Ge2Bi2SeTe4 [Cm], +3% biaxial strain in the (001) plane, other dimensions held by GGA-PBEsol -> elastic strain energy 13.87 meV/atom, avg. in-plane stress (+ = tension) 2.367 GPa
Zn$_{2}$SeTe [#156] by PET-OMat-S+D3(BJ) (machine-learned potential) -> volume 25.5 Å³ per atom